Computed values

[BLYP] In2Te3(0001) surface [R-3c, no. 167], slab thickness = 10.0 Å (remark: doubtful: it includes the strain energy of another functional's geometry): surface energy = -0.11 J/m²
[DFT-PBEsol] Bi3InTe4(100) surface [I4/mmm, no. 139], slab thickness = 16.0 Å: surface energy = 0.26 J/m²
[PBEsol+D3] Al2As4In3Sb(010) surface [Imm2, no. 44], slab thickness = 8.5 Å (remark: doubtful: it includes the strain energy of another functional's geometry): surface energy = 0.77 J/m²
[PET-MAD-S 1.6 (machine-learned potential)] BW3(010) surface [Cmcm, no. 63], slab thickness = 13.8 Å: surface energy = 3.31 J/m²
[r2SCAN+D3(BJ)-ATM] BaF4H2O2Te(100) surface [Pmn2_1, no. 31], slab thickness = 12.3 Å: surface energy = 0.30 J/m²
[r2SCAN+rVV10] CsMnInCl6 [P312], (11-20) surface, 9.8 Å film (remark: doubtful: it includes the strain energy of another functional's geometry): surface energy = 0.27 J/m²
[r2SCAN+rVV10] Ca2CdSb2(001) surface [Pnma, no. 62], slab thickness = 8.7 Å (remark: doubtful: it includes the strain energy of another functional's geometry): surface energy = 0.72 J/m²
[TM] Cd4MgS3Te2(100) surface [I-4m2, no. 119], slab thickness = 8.6 Å (remark: doubtful: it includes the strain energy of another functional's geometry): surface energy = 0.38 J/m²
[DFT-PBEsol] PdRh4(001) surface [Immm, no. 71], slab thickness = 13.5 Å: surface energy = 2.83 J/m²
[PET-OMat-S (machine-learned potential)] inverse Heusler AlCoFe2(110) surface, slab thickness = 6.0 Å: surface energy = 2.23 J/m²
[PET-OMat-S (machine-learned potential)] GeTe2Y3(010) surface [C2/m, no. 12], slab thickness = 6.3 Å: surface energy = 1.24 J/m²
[SevenNet-0 (machine-learned potential)] BiCHf2(11-20) surface [P6_3/mmc, no. 194], slab thickness = 8.5 Å: surface energy = 1.36 J/m²
[hybrid DFT (HSE06)] BNZr2(001) surface [Cmcm, no. 63], slab thickness = 9.5 Å (remark: doubtful: it includes the strain energy of another functional's geometry): surface energy = 2.66 J/m²
[DFT (LDA)] MgZn2Se2Te [Cm], (010) surface, 6.2 Å film (remark: doubtful: it includes the strain energy of another functional's geometry): surface energy = 0.51 J/m²
[DFT (r2SCAN)] GeLiPr(10-10) surface [P-62m, no. 189], slab thickness = 6.2 Å (remark: doubtful: the cell isn't fully relaxed): surface energy = 1.14 J/m²
[r2SCAN+SOC] ordered Ba0.5Ca0.5F(10-10) surface [R-3m, no. 166], slab thickness = 5.0 Å: surface energy = 0.55 J/m²
[DFT-PBEsol] AgAl2CuS4(100) surface [I-42m, no. 121], slab thickness = 8.0 Å: surface energy = 1.22 J/m²
[hybrid DFT (HSE06)] MoPd2(100) surface [Cmcm, no. 63], slab thickness = 16.4 Å (remark: doubtful: it includes the strain energy of another functional's geometry): surface energy = 2.30 J/m²
[DFT-PBEsol] linzhiite (FeSi2), (001) slab, slab thickness = 20.4 Å: surface energy = 2.29 J/m²
[DFT (LDA)] CuPt5(110) surface [P4/mmm, no. 123], slab thickness = 7.8 Å (remark: doubtful: it includes the strain energy of another functional's geometry): surface energy = 2.38 J/m²
[DFT (r2SCAN)] TaRu5Si4 [P4/mmm], (101) surface, 5.7 Å film: surface energy = 2.66 J/m²
[r2SCAN+SOC] La3STe2(10-10) surface [P-3m1, no. 164], slab thickness = 11.2 Å (remark: doubtful: it includes the strain energy of another functional's geometry): surface energy = 0.99 J/m²
[DFT (LDA)] Ga2RuSc6(10-10) surface [P-62m, no. 189], slab thickness = 19.8 Å (remark: doubtful: it includes the strain energy of another functional's geometry): surface energy = 1.50 J/m²
[DFT (r2SCAN)] Au5Ag2 [C2/c], (001) surface, 7.5 Å film: surface energy = 1.08 J/m²